Simulation summary

compound & space group & system & theory & remark & formation enthalpy [eV] \\
\hline
ZrMo$_{3}$C$_{2}$N$_{2}$ & No. 12 & neutral C on the N site ($\mathrm{C_{N}}$), 32-atom cell, chemical potentials of the pure elements & HSE06 & doubtful: it includes the strain energy of another functional's geometry & 1.71 \\
Ru2CoCu & P-6m2 & neutral Cu-on-Co antisite, 36-atom cell, from the pure elements & SOGGA & doubtful: it includes the strain energy of another functional's geometry & 0.86 \\
Cd$_{3}$S$_{2}$Te & No. 156 & neutral Cd vacancy defect ($\mathrm{Vac_{Cd}}$) (next to 4 S), 24-atom cell, chemical potentials of the pure elements & SevenNet-0+D3(BJ) (machine-learned potential) & - & 2.84 \\
In$_{3}$GaAl$_{3}$P$_{7}$ & No. 8 & neutral In on the Al site ($\mathrm{In_{Al}}$) (site 2 of 3), 42-atom cell, chemical potentials of the pure elements & r2SCAN+rVV10 & - & 0.66 \\
Ti3Mo3Ge2Si & P31m & neutral Ge vacancy, 27-atom cell, from the pure elements & r2SCAN & - & 3.13 \\
ScPd6Sb & P4/mmm & neutral Sb-on-Sc antisite, 32-atom cell, from the pure elements & SevenNet-l3i5 (machine-learned potential) & - & 1.87 \\
KNaPb$_{2}$Br$_{6}$ & No. 146 & neutral Br on the Pb site ($\mathrm{Br_{Pb}}$) (site 2 of 2), 30-atom cell, chemical potentials of the pure elements & LDA & doubtful: it includes the strain energy of another functional's geometry & 3.23 \\
Ni$_{5}$AuSn$_{2}$ & No. 40 & neutral Sn on the Au site ($\mathrm{Sn_{Au}}$), 48-atom cell, chemical potentials of the pure elements & HSE06 & doubtful: it includes the strain energy of another functional's geometry & 0.07 \\
Rh6B2Sn3Bi2 & P-62m & neutral B vacancy (site 2 of 2), 26-atom cell, from the pure elements & HSE06 & doubtful: it includes the strain energy of another functional's geometry & 1.88 \\
MgLa$_{5}$Sc$_{2}$ & No. 107 & neutral interstitial Mg ($\mathrm{Mg_{i}}$), 32-atom cell, chemical potentials of the pure elements & HSE06 & doubtful: it includes the strain energy of another functional's geometry & 1.68 \\
In2Al3PSb4 & Imm2 & neutral Al vacancy (site 2 of 3), 50-atom cell, from the pure elements & PBEsol & - & 2.75 \\
Na$_{2}$PbGeSe$_{4}$ & No. 8 & neutral Na vacancy defect ($\mathrm{Vac_{Na}}$), 32-atom cell, chemical potentials of the pure elements & SG4 & doubtful: it includes the strain energy of another functional's geometry & 2.51 \\
ScNi$_{4}$Cu & No. 216 & neutral Ni vacancy defect ($\mathrm{Vac_{Ni}}$), 24-atom cell, chemical potentials of the pure elements & MACE-MPA-0 (machine-learned potential) & - & 1.45 \\
Sn3Se4 & R-3m & neutral Sn vacancy (site 1 of 2), 28-atom cell, Se-rich & HSE06 & doubtful: it includes the strain energy of another functional's geometry & -0.41 \\
Pd$_{11}$Au$_{4}$In$_{9}$ & No. 65 & neutral In vacancy defect ($\mathrm{Vac_{In}}$) (10-fold site), 48-atom cell, chemical potentials of the pure elements & HSE06 & doubtful: it includes the strain energy of another functional's geometry & 1.05 \\
GeSi$_{4}$ & No. 119 & neutral Si vacancy defect ($\mathrm{Vac_{Si}}$) (site 1 of 5), 50-atom cell, Si-rich growth conditions & r2SCAN & doubtful: a label or description may not fit the structure that was computed & 3.74 \\
Li$_{3}$As & No. 194 & neutral As vacancy defect ($\mathrm{Vac_{As}}$), 24-atom cell, As-rich growth conditions & r2SCAN & - & 4.30 \\
Sr$_{2}$Ag$_{4}$SnGe$_{3}$ & No. 115 & neutral Ag vacancy defect ($\mathrm{Vac_{Ag}}$) (site 2 of 3), 30-atom cell, chemical potentials of the pure elements & PBEsol & - & 1.33 \\
TiTa5Al2C4 & P-3m1 & neutral Al vacancy, 48-atom cell, from the pure elements & BEEF-vdW & doubtful: it includes the strain energy of another functional's geometry & 3.44 \\
RuPt$_{4}$Pd$_{3}$ & No. 139 & neutral C interstitial defect ($\mathrm{C_{i}}$), 32-atom cell, chemical potentials of the pure elements & PBEsol & - & 1.14 \\
AgCu$_{4}$In & No. 216 & neutral In on the Cu site ($\mathrm{In_{Cu}}$), 24-atom cell, chemical potentials of the pure elements & r2SCAN+D3(BJ) & doubtful & 0.29 \\
Y8PtSe3S4 & R-3m & neutral S-on-Se antisite, 32-atom cell, from the pure elements & SevenNet-0 (machine-learned potential) & - & -0.36 \\
LaAgCuGe$_{2}$ & No. 119 & neutral La vacancy defect ($\mathrm{Vac_{La}}$), 25-atom cell, chemical potentials of the pure elements & PET-MAD-S 1.6 (machine-learned potential) & - & 4.24 \\
GaAl$_{3}$As$_{4}$ & No. 160 & neutral As vacancy defect ($\mathrm{Vac_{As}}$) (site 6 of 8), 48-atom cell, chemical potentials of the pure elements & LDA & doubtful: it includes the strain energy of another functional's geometry & 4.11 \\
HfTaVC$_{2}$ & No. 160 & neutral Hf vacancy defect ($\mathrm{Va_{Hf}}$), 35-atom cell, chemical potentials of the pure elements & rMS-RPBEl & doubtful: it includes the strain energy of another functional's geometry & 5.12 \\
CoIn$_{8}$ & No. 157 & neutral In vacancy defect ($\mathrm{Vac_{In}}$) (next to 2 Co and 8 In), 27-atom cell, In-rich growth conditions & LDA & doubtful: it includes the strain energy of another functional's geometry & 1.02 \\
UNI & - & neutral I vacancy defect ($\mathrm{Vac_{I}}$) in a sheet, 24-atom cell, chemical potentials of the pure elements & PBEsol & - & 2.88 \\
V$_{2}$MnBr$_{6}$ & No. 12 & neutral Br vacancy defect ($\mathrm{Va_{Br}}$) (next to 3 V), 27-atom cell, chemical potentials of the pure elements & rVV10 & not the ground state & 3.88 \\
MgInBi & No. 62 & neutral Bi on the In site ($\mathrm{Bi_{In}}$), 24-atom cell, chemical potentials of the pure elements & PBEsol & - & 0.42 \\
GaAl$_{2}$B$_{3}$N$_{6}$ & No. 6 & neutral Ga on the Al site ($\mathrm{Ga_{Al}}$) (site 2 of 2), 24-atom cell, chemical potentials of the pure elements & PBEsol & - & 1.76 \\
CaCoAsO4F & C2/c & neutral Ca vacancy, 32-atom cell, from the pure elements & HSE06 & doubtful: it includes the strain energy of another functional's geometry & 9.24 \\
Ti$_{3}$AgS$_{6}$ & No. 163 & neutral interstitial Ti ($\mathrm{Ti_{i}}$), 40-atom cell, chemical potentials of the pure elements & LDA & doubtful: it includes the strain energy of another functional's geometry & -1.93 \\